[binary-encounter-Bethe (BEB) theory on G0W0 levels//ωB97X-D3(BJ)] gaseous SiF3(OSiH3), name: trifluoro(siloxy)silane (remark: this method missed its lab check): maximum total electron-impact ionization cross section = 10.5 Å²